First-principles data

compound & case & theory & remark & result \\
\hline
Y,Ce-codoped t-HfO$_{2}$ (P42/nmc) with 12.5% Y and 6.25% Ce on the cation sublattice and 3.12% of O sites vacant for charge compensation & fully relaxed, single Hf$_{26}$Y$_{4}$Ce$_{2}$O$_{62}$ SQS & r²SCAN+rVV10 & not checked against measurements; the tetragonal cell is distorted, and is tetragonal only on average & K$_{VRH}$ 159 GPa; Hill-averaged shear modulus 52 GPa \\
the reaction TiF4* + SiCl3* → TiF3* + SiCl3F* on Si-terminated C54-TiSi2(111) & - & r²SCAN+rVV10//rev-vdW-DF2 & this method puts whole depositions too far uphill & reaction energy for separately adsorbed reactants and products -0.01 eV \\